Relaxed structures from a DFT study of these cases:
- a 2-atom Mg cluster on Ta(110)
- a single Mg adatom on Ta(110)
- a 3-atom Mg cluster on Ta(110)
- a 4-atom Mg cluster on Ta(110)
- a 5-atom Mg cluster on Ta(110)
- a 6-atom Mg cluster on Ta(110)

They can include metastable forms and reference structures, such as a clean host or a free molecule. Learned potentials proposed many of the starting structures, and made any amorphous part.

A slab (Mg3Ta96), relaxed in r2SCAN+rVV10 with the first 48 atoms held:
99
Lattice="11.4114 -8.0691 0 7.6076 10.7588 0 0 0 25.5" pbc="T T F"
Ta 7.608 -5.379 2
Ta 10.46 -5.379 2
Ta 3.804 -2.69 2
Ta 6.657 -2.69 2
Ta 9.51 -2.69 2
Ta 12.362 -2.69 2
Ta 0 0 2
Ta 2.853 0 2
Ta 5.706 0 2
Ta 8.559 0 2
Ta 11.411 0 2
Ta 14.264 0 2
Ta 1.902 2.69 2
Ta 4.755 2.69 2
Ta 7.608 2.69 2
Ta 10.46 2.69 2
Ta 13.313 2.69 2
Ta 16.166 2.69 2
Ta 3.804 5.379 2
Ta 6.657 5.379 2
Ta 9.51 5.379 2
Ta 12.362 5.379 2
Ta 5.706 8.069 2
Ta 8.559 8.069 2
Ta 9.51 -6.724 4.329
Ta 5.706 -4.035 4.329
Ta 8.559 -4.035 4.329
Ta 11.411 -4.035 4.329
Ta 1.902 -1.345 4.329
Ta 4.755 -1.345 4.329
Ta 7.608 -1.345 4.329
Ta 10.46 -1.345 4.329
Ta 13.313 -1.345 4.329
Ta 0.951 1.345 4.329
Ta 3.804 1.345 4.329
Ta 6.657 1.345 4.329
Ta 9.51 1.345 4.329
Ta 12.362 1.345 4.329
Ta 15.215 1.345 4.329
Ta 2.853 4.035 4.329
Ta 5.706 4.035 4.329
Ta 8.559 4.035 4.329
Ta 11.411 4.035 4.329
Ta 14.264 4.035 4.329
Ta 4.755 6.724 4.329
Ta 7.608 6.724 4.329
Ta 10.46 6.724 4.329
Ta 6.657 9.414 4.329
Ta 9.523 -2.684 6.637
Ta 12.364 -2.686 6.639
Ta 5.704 0.008 6.645
Ta 8.559 0.015 6.617
Ta 11.413 -0.001 6.631
Ta 14.261 -0.003 6.639
Ta 1.901 2.688 6.644
Ta 4.754 2.689 6.645
Ta 7.605 2.692 6.635
Ta 10.447 2.684 6.617
Ta 13.313 2.676 6.637
Ta 3.803 5.38 6.641
Ta 6.657 5.38 6.645
Ta 9.501 5.379 6.645
Ta 5.707 8.07 6.644
Ta 7.625 -5.392 6.662
Ta 10.468 -5.382 6.654
Ta 3.798 -2.685 6.659
Ta 6.647 -2.689 6.655
Ta 0.001 -0.001 6.66
Ta 2.852 -0.004 6.655
Ta 16.171 2.683 6.654
Ta 12.358 5.389 6.655
Ta 8.562 8.072 6.655
Ta 7.595 -1.307 8.835
Ta 11.372 4.034 8.835
Ta 9.503 -6.72 8.918
Ta 8.621 -4.021 8.876
Ta 11.427 -4.03 8.913
Ta 14.257 -4.027 8.874
Ta 1.873 -1.324 8.899
Ta 4.758 -1.346 8.916
Ta 10.473 -1.343 8.889
Ta 13.288 -1.327 8.884
Ta 16.156 -1.34 8.874
Ta 6.663 1.35 8.911
Ta 12.364 1.332 8.889
Ta 15.216 1.329 8.913
Ta 0.972 1.353 8.893
Ta 3.802 1.36 8.889
Ta 9.493 1.357 8.878
Ta 5.728 4.019 8.884
Ta 8.556 4.027 8.912
Ta 14.273 3.971 8.875
Ta 7.593 6.721 8.889
Ta 10.462 6.723 8.916
Ta 6.656 9.392 8.893
Ta 5.712 -4.039 8.976
Mg 7.758 -5.484 11.225
Mg 6.48 -2.483 11.267
Mg 12.108 5.481 11.268

A slab (Mg3Ta96), relaxed in RPBE with the first 48 atoms held:
99
Lattice="11.5673 -8.1793 0 7.7115 10.9058 0 0 0 25.8483" pbc="T T F"
Ta 7.712 -5.453 2.027
Ta 10.603 -5.452 2.027
Ta 3.856 -2.727 2.027
Ta 6.748 -2.727 2.027
Ta 9.64 -2.727 2.027
Ta 12.531 -2.727 2.027
Ta 0 0 2.027
Ta 2.892 0 2.027
Ta 5.784 0 2.027
Ta 8.676 0 2.027
Ta 11.567 0 2.027
Ta 14.459 0 2.027
Ta 1.928 2.727 2.027
Ta 4.82 2.727 2.027
Ta 7.712 2.727 2.027
Ta 10.603 2.727 2.027
Ta 13.495 2.727 2.027
Ta 16.387 2.727 2.027
Ta 3.856 5.452 2.027
Ta 6.748 5.452 2.027
Ta 9.64 5.452 2.027
Ta 12.531 5.452 2.027
Ta 5.784 8.179 2.027
Ta 8.676 8.179 2.027
Ta 9.64 -6.816 4.388
Ta 5.784 -4.09 4.388
Ta 8.676 -4.09 4.388
Ta 11.567 -4.09 4.388
Ta 1.928 -1.363 4.388
Ta 4.82 -1.363 4.388
Ta 7.712 -1.363 4.388
Ta 10.603 -1.363 4.388
Ta 13.495 -1.363 4.388
Ta 0.964 1.363 4.388
Ta 3.856 1.363 4.388
Ta 6.748 1.363 4.388
Ta 9.64 1.363 4.388
Ta 12.531 1.363 4.388
Ta 15.423 1.363 4.388
Ta 2.892 4.09 4.388
Ta 5.784 4.09 4.388
Ta 8.676 4.09 4.388
Ta 11.567 4.09 4.388
Ta 14.459 4.09 4.388
Ta 4.82 6.816 4.388
Ta 7.712 6.816 4.388
Ta 10.603 6.816 4.388
Ta 6.748 9.542 4.388
Ta 10.598 -5.449 6.745
Ta 6.747 -2.726 6.724
Ta 12.527 -2.725 6.741
Ta 0.001 0.002 6.738
Ta 2.897 -0.004 6.746
Ta 8.678 0.003 6.724
Ta 11.572 0 6.737
Ta 14.455 0.003 6.74
Ta 1.927 2.725 6.738
Ta 4.822 2.723 6.741
Ta 7.71 2.73 6.738
Ta 10.603 2.726 6.679
Ta 13.496 2.722 6.737
Ta 16.385 2.73 6.742
Ta 6.752 5.45 6.74
Ta 12.53 5.45 6.724
Ta 3.856 5.453 6.734
Ta 9.635 5.453 6.739
Ta 5.784 8.179 6.734
Ta 8.679 8.178 6.741
Ta 7.716 -5.457 6.752
Ta 9.645 -2.729 6.752
Ta 5.779 0.005 6.752
Ta 11.561 8.182 6.752
Ta 9.668 1.403 8.942
Ta 11.54 4.05 8.942
Ta 11.583 -4.099 9.006
Ta 4.803 -1.351 9.049
Ta 7.716 -1.358 9.002
Ta 10.612 -1.352 9.038
Ta 13.488 -1.355 9.004
Ta 0.964 1.363 8.987
Ta 3.842 1.377 9.007
Ta 6.755 1.373 9.039
Ta 12.54 1.357 9.049
Ta 15.414 1.368 9.004
Ta 2.898 4.098 8.986
Ta 5.795 4.084 9.003
Ta 8.667 4.096 9.048
Ta 14.451 4.078 9.038
Ta 17.365 4.078 9.006
Ta 4.819 6.817 8.98
Ta 7.721 6.808 9.003
Ta 10.597 6.806 9.039
Ta 13.493 6.81 9.002
Ta 6.742 9.534 8.986
Ta 9.622 9.552 9.007
Ta 8.688 -4.098 9.054
Mg 8.721 0.044 11.339
Mg 12.506 5.394 11.339
Mg 6.731 -2.715 11.372

A slab (Mg3Ta96), relaxed in PBEsol with the first 48 atoms held:
99
Lattice="11.3674 -8.038 0 7.5783 10.7173 0 0 0 25.4016" pbc="T T F"
Ta 7.579 -5.358 1.992
Ta 10.42 -5.358 1.992
Ta 3.789 -2.68 1.992
Ta 6.631 -2.68 1.992
Ta 9.473 -2.68 1.992
Ta 12.314 -2.68 1.992
Ta 0 0 1.992
Ta 2.842 0 1.992
Ta 5.684 0 1.992
Ta 8.526 0 1.992
Ta 11.367 0 1.992
Ta 14.209 0 1.992
Ta 1.895 2.68 1.992
Ta 4.737 2.68 1.992
Ta 7.579 2.68 1.992
Ta 10.42 2.68 1.992
Ta 13.262 2.68 1.992
Ta 16.104 2.68 1.992
Ta 3.789 5.358 1.992
Ta 6.631 5.358 1.992
Ta 9.473 5.358 1.992
Ta 12.314 5.358 1.992
Ta 5.684 8.038 1.992
Ta 8.526 8.038 1.992
Ta 9.473 -6.698 4.312
Ta 5.684 -4.019 4.312
Ta 8.526 -4.019 4.312
Ta 11.367 -4.019 4.312
Ta 1.895 -1.34 4.312
Ta 4.737 -1.34 4.312
Ta 7.579 -1.34 4.312
Ta 10.42 -1.34 4.312
Ta 13.262 -1.34 4.312
Ta 0.947 1.34 4.312
Ta 3.789 1.34 4.312
Ta 6.631 1.34 4.312
Ta 9.473 1.34 4.312
Ta 12.314 1.34 4.312
Ta 15.156 1.34 4.312
Ta 2.842 4.019 4.312
Ta 5.684 4.019 4.312
Ta 8.526 4.019 4.312
Ta 11.367 4.019 4.312
Ta 14.209 4.019 4.312
Ta 4.737 6.698 4.312
Ta 7.579 6.698 4.312
Ta 10.42 6.698 4.312
Ta 6.631 9.378 4.312
Ta 7.584 -5.363 6.632
Ta 10.414 -5.355 6.626
Ta 3.783 -2.675 6.632
Ta 6.631 -2.679 6.604
Ta 9.478 -2.683 6.632
Ta 12.31 -2.679 6.622
Ta 0.001 0.002 6.619
Ta 2.847 -0.004 6.626
Ta 5.678 0.004 6.632
Ta 8.527 0.002 6.605
Ta 11.372 -0.002 6.617
Ta 14.205 0.003 6.622
Ta 1.894 2.678 6.619
Ta 4.739 2.675 6.622
Ta 7.574 2.682 6.617
Ta 10.42 2.679 6.56
Ta 13.266 2.676 6.617
Ta 16.102 2.683 6.622
Ta 3.789 5.359 6.616
Ta 6.635 5.356 6.622
Ta 9.469 5.361 6.618
Ta 12.313 5.356 6.605
Ta 5.684 8.038 6.616
Ta 8.53 8.037 6.622
Ta 7.581 -1.337 8.842
Ta 0.947 1.34 8.835
Ta 9.501 1.378 8.792
Ta 2.846 4.025 8.835
Ta 11.34 3.98 8.793
Ta 4.736 6.699 8.828
Ta 13.261 6.695 8.842
Ta 6.627 9.371 8.835
Ta 8.541 -4.03 8.896
Ta 11.38 -4.026 8.854
Ta 4.719 -1.327 8.893
Ta 10.429 -1.33 8.883
Ta 13.255 -1.333 8.852
Ta 12.325 1.332 8.884
Ta 15.148 1.345 8.852
Ta 3.778 1.351 8.854
Ta 6.636 1.35 8.883
Ta 5.693 4.013 8.851
Ta 8.515 4.027 8.884
Ta 14.204 4.007 8.883
Ta 17.062 4.009 8.854
Ta 7.587 6.691 8.851
Ta 10.412 6.69 8.883
Ta 9.459 9.385 8.854
Mg 8.556 0.029 11.146
Mg 12.299 5.32 11.146
Mg 6.62 -2.671 11.183

A slab (Mg4Ta96), relaxed in r2SCAN+rVV10 with the first 48 atoms held:
100
Lattice="11.4114 -8.0691 0 7.6076 10.7588 0 0 0 25.5" pbc="T T F"
Ta 7.608 -5.379 2
Ta 10.46 -5.379 2
Ta 3.804 -2.69 2
Ta 6.657 -2.69 2
Ta 9.51 -2.69 2
Ta 12.362 -2.69 2
Ta 0 0 2
Ta 2.853 0 2
Ta 5.706 0 2
Ta 8.559 0 2
Ta 11.411 0 2
Ta 14.264 0 2
Ta 1.902 2.69 2
Ta 4.755 2.69 2
Ta 7.608 2.69 2
Ta 10.46 2.69 2
Ta 13.313 2.69 2
Ta 16.166 2.69 2
Ta 3.804 5.379 2
Ta 6.657 5.379 2
Ta 9.51 5.379 2
Ta 12.362 5.379 2
Ta 5.706 8.069 2
Ta 8.559 8.069 2
Ta 9.51 -6.724 4.329
Ta 5.706 -4.035 4.329
Ta 8.559 -4.035 4.329
Ta 11.411 -4.035 4.329
Ta 1.902 -1.345 4.329
Ta 4.755 -1.345 4.329
Ta 7.608 -1.345 4.329
Ta 10.46 -1.345 4.329
Ta 13.313 -1.345 4.329
Ta 0.951 1.345 4.329
Ta 3.804 1.345 4.329
Ta 6.657 1.345 4.329
Ta 9.51 1.345 4.329
Ta 12.362 1.345 4.329
Ta 15.215 1.345 4.329
Ta 2.853 4.035 4.329
Ta 5.706 4.035 4.329
Ta 8.559 4.035 4.329
Ta 11.411 4.035 4.329
Ta 14.264 4.035 4.329
Ta 4.755 6.724 4.329
Ta 7.608 6.724 4.329
Ta 10.46 6.724 4.329
Ta 6.657 9.414 4.329
Ta 13.305 -5.377 6.645
Ta 6.643 -2.677 6.641
Ta 9.515 -2.69 6.64
Ta 12.361 -2.692 6.638
Ta 5.703 0.021 6.639
Ta 8.562 0.019 6.616
Ta 11.407 -0.02 6.615
Ta 14.268 -0.021 6.641
Ta 4.753 2.695 6.644
Ta 7.61 2.692 6.638
Ta 10.455 2.691 6.641
Ta 13.326 2.676 6.638
Ta 3.807 5.375 6.643
Ta 6.665 5.377 6.646
Ta 7.621 -5.385 6.657
Ta 10.459 -5.378 6.651
Ta 3.796 -2.678 6.66
Ta 2.844 0.005 6.654
Ta 16.174 2.678 6.662
Ta 19.014 2.689 6.657
Ta 9.511 5.378 6.651
Ta 12.349 5.386 6.657
Ta 5.716 8.064 6.652
Ta 8.564 8.07 6.658
Ta 7.595 -1.296 8.827
Ta 12.375 1.292 8.826
Ta 12.364 -6.719 8.89
Ta 5.679 -3.958 8.909
Ta 8.59 -4.028 8.893
Ta 11.407 -4.018 8.913
Ta 14.248 -4.022 8.88
Ta 10.473 -1.352 8.892
Ta 13.301 -1.352 8.911
Ta 1.877 -1.321 8.898
Ta 4.761 -1.297 8.916
Ta 6.669 1.348 8.911
Ta 15.208 1.296 8.921
Ta 3.789 1.374 8.889
Ta 9.497 1.356 8.893
Ta 5.724 4.02 8.881
Ta 8.563 4.02 8.915
Ta 11.381 4.032 8.894
Ta 14.294 3.952 8.898
Ta 17.1 4.043 8.926
Ta 4.769 6.698 8.886
Ta 7.606 6.72 8.891
Ta 10.478 6.722 8.924
Ta 6.679 9.393 8.897
Mg 6.536 -2.528 11.257
Mg 13.403 2.542 11.255
Mg 15.311 5.234 11.302
Mg 12.234 5.538 11.307

A slab (Mg4Ta96), relaxed in r2SCAN+rVV10 with the first 48 atoms held:
100
Lattice="11.4114 -8.0691 0 7.6076 10.7588 0 0 0 25.5" pbc="T T F"
Ta 7.608 -5.379 2
Ta 10.46 -5.379 2
Ta 3.804 -2.69 2
Ta 6.657 -2.69 2
Ta 9.51 -2.69 2
Ta 12.362 -2.69 2
Ta 0 0 2
Ta 2.853 0 2
Ta 5.706 0 2
Ta 8.559 0 2
Ta 11.411 0 2
Ta 14.264 0 2
Ta 1.902 2.69 2
Ta 4.755 2.69 2
Ta 7.608 2.69 2
Ta 10.46 2.69 2
Ta 13.313 2.69 2
Ta 16.166 2.69 2
Ta 3.804 5.379 2
Ta 6.657 5.379 2
Ta 9.51 5.379 2
Ta 12.362 5.379 2
Ta 5.706 8.069 2
Ta 8.559 8.069 2
Ta 9.51 -6.724 4.329
Ta 5.706 -4.035 4.329
Ta 8.559 -4.035 4.329
Ta 11.411 -4.035 4.329
Ta 1.902 -1.345 4.329
Ta 4.755 -1.345 4.329
Ta 7.608 -1.345 4.329
Ta 10.46 -1.345 4.329
Ta 13.313 -1.345 4.329
Ta 0.951 1.345 4.329
Ta 3.804 1.345 4.329
Ta 6.657 1.345 4.329
Ta 9.51 1.345 4.329
Ta 12.362 1.345 4.329
Ta 15.215 1.345 4.329
Ta 2.853 4.035 4.329
Ta 5.706 4.035 4.329
Ta 8.559 4.035 4.329
Ta 11.411 4.035 4.329
Ta 14.264 4.035 4.329
Ta 4.755 6.724 4.329
Ta 7.608 6.724 4.329
Ta 10.46 6.724 4.329
Ta 6.657 9.414 4.329
Ta 7.611 -5.379 6.648
Ta 10.463 -5.381 6.639
Ta 13.313 -5.377 6.649
Ta 3.796 -2.683 6.633
Ta 6.662 -2.694 6.638
Ta 9.506 -2.694 6.644
Ta 12.362 -2.689 6.645
Ta 2.849 0.009 6.646
Ta 5.703 0.012 6.596
Ta 8.556 -0.018 6.635
Ta 4.746 2.691 6.64
Ta 7.604 2.7 6.644
Ta 16.166 2.686 6.648
Ta 9.493 5.377 6.642
Ta 12.378 5.38 6.649
Ta 7.605 10.757 6.649
Ta 11.413 -0.007 6.65
Ta 14.266 0.001 6.657
Ta 10.48 2.682 6.661
Ta 13.32 2.693 6.657
Ta 3.805 5.381 6.654
Ta 6.648 5.383 6.654
Ta 5.708 8.065 6.658
Ta 8.553 8.077 6.661
Ta 4.754 -1.286 8.822
Ta 6.623 1.341 8.844
Ta 9.509 -6.714 8.876
Ta 5.738 -4.038 8.9
Ta 8.56 -4.029 8.901
Ta 11.405 -4.027 8.872
Ta 14.252 -4.036 8.895
Ta 7.61 -1.382 8.916
Ta 13.316 -1.364 8.89
Ta 1.921 -1.329 8.939
Ta 10.449 -1.348 8.919
Ta 16.138 -1.327 8.902
Ta 0.961 1.339 8.886
Ta 9.505 1.279 8.863
Ta 15.229 1.341 8.891
Ta 3.809 1.36 8.939
Ta 12.339 1.354 8.913
Ta 18.053 1.364 8.891
Ta 5.698 4.022 8.908
Ta 8.555 4.028 8.922
Ta 14.299 4.023 8.93
Ta 11.499 4.054 8.909
Ta 7.587 6.711 8.937
Ta 10.409 6.755 8.88
Mg 3.945 -2.705 11.178
Mg 10.626 2.483 11.244
Mg 7.406 2.849 11.269
Mg 9.415 5.462 11.287

A slab (Mg4Ta96, net moment 1.3 μB), relaxed in r2SCAN+rVV10 with the first 48 atoms held:
100
Lattice="11.4114 -8.0691 0 7.6076 10.7588 0 0 0 25.5" pbc="T T F"
Ta 7.608 -5.379 2
Ta 10.46 -5.379 2
Ta 3.804 -2.69 2
Ta 6.657 -2.69 2
Ta 9.51 -2.69 2
Ta 12.362 -2.69 2
Ta 0 0 2
Ta 2.853 0 2
Ta 5.706 0 2
Ta 8.559 0 2
Ta 11.411 0 2
Ta 14.264 0 2
Ta 1.902 2.69 2
Ta 4.755 2.69 2
Ta 7.608 2.69 2
Ta 10.46 2.69 2
Ta 13.313 2.69 2
Ta 16.166 2.69 2
Ta 3.804 5.379 2
Ta 6.657 5.379 2
Ta 9.51 5.379 2
Ta 12.362 5.379 2
Ta 5.706 8.069 2
Ta 8.559 8.069 2
Ta 9.51 -6.724 4.329
Ta 5.706 -4.035 4.329
Ta 8.559 -4.035 4.329
Ta 11.411 -4.035 4.329
Ta 1.902 -1.345 4.329
Ta 4.755 -1.345 4.329
Ta 7.608 -1.345 4.329
Ta 10.46 -1.345 4.329
Ta 13.313 -1.345 4.329
Ta 0.951 1.345 4.329
Ta 3.804 1.345 4.329
Ta 6.657 1.345 4.329
Ta 9.51 1.345 4.329
Ta 12.362 1.345 4.329
Ta 15.215 1.345 4.329
Ta 2.853 4.035 4.329
Ta 5.706 4.035 4.329
Ta 8.559 4.035 4.329
Ta 11.411 4.035 4.329
Ta 14.264 4.035 4.329
Ta 4.755 6.724 4.329
Ta 7.608 6.724 4.329
Ta 10.46 6.724 4.329
Ta 6.657 9.414 4.329
Ta 10.47 -5.376 6.649
Ta 6.649 -2.682 6.637
Ta 9.514 -2.694 6.645
Ta 12.359 -2.686 6.642
Ta 15.21 -2.686 6.643
Ta 2.853 -0.003 6.649
Ta 5.704 0.006 6.649
Ta 8.566 0.013 6.617
Ta 11.414 -0.002 6.638
Ta 14.26 0.002 6.642
Ta 1.903 2.691 6.646
Ta 4.753 2.691 6.645
Ta 7.606 2.691 6.632
Ta 10.451 2.678 6.617
Ta 13.319 2.687 6.645
Ta 16.166 2.68 6.648
Ta 6.655 5.381 6.645
Ta 9.503 5.379 6.649
Ta 12.352 5.384 6.637
Ta 5.705 8.068 6.646
Ta 8.561 8.071 6.649
Ta 7.615 -5.385 6.659
Ta 3.796 -2.684 6.663
Ta 0.004 -0.003 6.659
Ta 7.594 -1.304 8.833
Ta 11.368 4.034 8.834
Ta 9.547 -6.751 8.873
Ta 8.571 -4.051 8.92
Ta 5.651 -3.995 8.896
Ta 11.413 -4.034 8.917
Ta 14.255 -4.02 8.874
Ta 10.455 -1.365 8.891
Ta 1.889 -1.335 8.889
Ta 4.766 -1.336 8.932
Ta 13.281 -1.322 8.881
Ta 16.15 -1.341 8.874
Ta 3.804 1.347 8.881
Ta 9.512 1.343 8.877
Ta 15.215 1.343 8.917
Ta 0.987 1.352 8.891
Ta 6.673 1.358 8.899
Ta 12.38 1.357 8.891
Ta 5.719 4.025 8.882
Ta 8.551 4.015 8.899
Ta 14.284 4.028 8.92
Ta 7.606 6.723 8.881
Ta 10.456 6.711 8.933
Ta 6.662 9.378 8.891
Mg 8.182 -5.785 11.336
Mg 6.807 -2.67 11.293
Mg 12.395 5.231 11.293
Mg 6.539 -4.623 13.626

A slab (Mg4Ta96), relaxed in RPBE with the first 48 atoms held:
100
Lattice="11.5673 -8.1793 0 7.7115 10.9058 0 0 0 25.8483" pbc="T T F"
Ta 7.712 -5.453 2.027
Ta 10.603 -5.452 2.027
Ta 3.856 -2.727 2.027
Ta 6.748 -2.727 2.027
Ta 9.64 -2.727 2.027
Ta 12.531 -2.727 2.027
Ta 0 0 2.027
Ta 2.892 0 2.027
Ta 5.784 0 2.027
Ta 8.676 0 2.027
Ta 11.567 0 2.027
Ta 14.459 0 2.027
Ta 1.928 2.727 2.027
Ta 4.82 2.727 2.027
Ta 7.712 2.727 2.027
Ta 10.603 2.727 2.027
Ta 13.495 2.727 2.027
Ta 16.387 2.727 2.027
Ta 3.856 5.452 2.027
Ta 6.748 5.452 2.027
Ta 9.64 5.452 2.027
Ta 12.531 5.452 2.027
Ta 5.784 8.179 2.027
Ta 8.676 8.179 2.027
Ta 9.64 -6.816 4.388
Ta 5.784 -4.09 4.388
Ta 8.676 -4.09 4.388
Ta 11.567 -4.09 4.388
Ta 1.928 -1.363 4.388
Ta 4.82 -1.363 4.388
Ta 7.712 -1.363 4.388
Ta 10.603 -1.363 4.388
Ta 13.495 -1.363 4.388
Ta 0.964 1.363 4.388
Ta 3.856 1.363 4.388
Ta 6.748 1.363 4.388
Ta 9.64 1.363 4.388
Ta 12.531 1.363 4.388
Ta 15.423 1.363 4.388
Ta 2.892 4.09 4.388
Ta 5.784 4.09 4.388
Ta 8.676 4.09 4.388
Ta 11.567 4.09 4.388
Ta 14.459 4.09 4.388
Ta 4.82 6.816 4.388
Ta 7.712 6.816 4.388
Ta 10.603 6.816 4.388
Ta 6.748 9.542 4.388
Ta 7.725 -5.458 6.749
Ta 10.602 -5.452 6.742
Ta 13.487 -5.45 6.736
Ta 6.733 -2.714 6.732
Ta 9.645 -2.727 6.732
Ta 12.53 -2.729 6.729
Ta 2.882 0.005 6.746
Ta 5.781 0.022 6.731
Ta 8.679 0.02 6.707
Ta 11.563 -0.02 6.706
Ta 14.463 -0.022 6.732
Ta 4.817 2.731 6.736
Ta 7.714 2.729 6.73
Ta 10.598 2.728 6.732
Ta 13.508 2.712 6.73
Ta 19.273 2.726 6.748
Ta 3.859 5.448 6.735
Ta 6.756 5.451 6.737
Ta 9.64 5.452 6.743
Ta 12.518 5.46 6.749
Ta 5.794 8.174 6.744
Ta 8.681 8.18 6.749
Ta 3.848 -2.714 6.752
Ta 16.395 2.715 6.754
Ta 7.698 -1.313 8.939
Ta 12.544 1.31 8.938
Ta 12.533 -6.811 9.003
Ta 8.708 -4.083 9.006
Ta 11.563 -4.073 9.025
Ta 14.443 -4.077 8.992
Ta 5.756 -4.012 9.021
Ta 10.616 -1.371 9.005
Ta 13.483 -1.37 9.024
Ta 1.902 -1.339 9.011
Ta 4.826 -1.314 9.029
Ta 15.416 1.314 9.034
Ta 3.841 1.393 9.002
Ta 6.76 1.367 9.024
Ta 9.627 1.374 9.005
Ta 14.489 4.006 9.011
Ta 5.803 4.075 8.993
Ta 8.68 4.075 9.028
Ta 11.537 4.087 9.006
Ta 17.334 4.098 9.039
Ta 4.834 6.789 8.999
Ta 7.71 6.811 9.004
Ta 10.621 6.814 9.037
Ta 6.77 9.521 9.009
Mg 6.625 -2.562 11.402
Mg 13.586 2.577 11.4
Mg 15.52 5.305 11.447
Mg 12.401 5.614 11.453

A slab (Mg4Ta96), relaxed in PBEsol with the first 48 atoms held:
100
Lattice="11.3674 -8.038 0 7.5783 10.7173 0 0 0 25.4016" pbc="T T F"
Ta 7.579 -5.358 1.992
Ta 10.42 -5.358 1.992
Ta 3.789 -2.68 1.992
Ta 6.631 -2.68 1.992
Ta 9.473 -2.68 1.992
Ta 12.314 -2.68 1.992
Ta 0 0 1.992
Ta 2.842 0 1.992
Ta 5.684 0 1.992
Ta 8.526 0 1.992
Ta 11.367 0 1.992
Ta 14.209 0 1.992
Ta 1.895 2.68 1.992
Ta 4.737 2.68 1.992
Ta 7.579 2.68 1.992
Ta 10.42 2.68 1.992
Ta 13.262 2.68 1.992
Ta 16.104 2.68 1.992
Ta 3.789 5.358 1.992
Ta 6.631 5.358 1.992
Ta 9.473 5.358 1.992
Ta 12.314 5.358 1.992
Ta 5.684 8.038 1.992
Ta 8.526 8.038 1.992
Ta 9.473 -6.698 4.312
Ta 5.684 -4.019 4.312
Ta 8.526 -4.019 4.312
Ta 11.367 -4.019 4.312
Ta 1.895 -1.34 4.312
Ta 4.737 -1.34 4.312
Ta 7.579 -1.34 4.312
Ta 10.42 -1.34 4.312
Ta 13.262 -1.34 4.312
Ta 0.947 1.34 4.312
Ta 3.789 1.34 4.312
Ta 6.631 1.34 4.312
Ta 9.473 1.34 4.312
Ta 12.314 1.34 4.312
Ta 15.156 1.34 4.312
Ta 2.842 4.019 4.312
Ta 5.684 4.019 4.312
Ta 8.526 4.019 4.312
Ta 11.367 4.019 4.312
Ta 14.209 4.019 4.312
Ta 4.737 6.698 4.312
Ta 7.579 6.698 4.312
Ta 10.42 6.698 4.312
Ta 6.631 9.378 4.312
Ta 7.589 -5.363 6.632
Ta 10.416 -5.359 6.623
Ta 13.253 -5.358 6.617
Ta 3.782 -2.668 6.633
Ta 6.619 -2.668 6.614
Ta 9.477 -2.682 6.61
Ta 12.313 -2.683 6.61
Ta 2.833 0.003 6.626
Ta 5.678 0.017 6.612
Ta 8.528 0.018 6.585
Ta 11.365 -0.018 6.585
Ta 14.215 -0.017 6.612
Ta 4.734 2.683 6.618
Ta 7.58 2.683 6.61
Ta 10.416 2.683 6.611
Ta 13.274 2.668 6.612
Ta 16.111 2.669 6.634
Ta 18.94 2.679 6.628
Ta 3.792 5.355 6.618
Ta 6.64 5.358 6.618
Ta 9.476 5.36 6.623
Ta 12.304 5.363 6.633
Ta 5.693 8.036 6.626
Ta 8.532 8.038 6.629
Ta 14.194 -4.01 8.837
Ta 7.57 -1.291 8.79
Ta 10.434 -1.348 8.844
Ta 12.323 1.289 8.789
Ta 3.776 1.363 8.849
Ta 9.459 1.35 8.844
Ta 5.701 4.009 8.838
Ta 4.75 6.677 8.848
Ta 8.556 -4.01 8.858
Ta 11.363 -4.006 8.87
Ta 5.66 -3.947 8.865
Ta 1.873 -1.324 8.856
Ta 4.742 -1.296 8.878
Ta 13.25 -1.347 8.864
Ta 0.948 1.341 8.85
Ta 6.643 1.345 8.864
Ta 15.15 1.295 8.881
Ta 14.236 3.942 8.859
Ta 8.53 4.006 8.871
Ta 11.338 4.012 8.859
Ta 17.034 4.027 8.885
Ta 7.578 6.698 8.851
Ta 10.438 6.694 8.884
Ta 6.65 9.363 8.856
Mg 6.522 -2.535 11.208
Mg 13.344 2.551 11.205
Mg 15.268 5.2 11.257
Mg 12.174 5.532 11.262
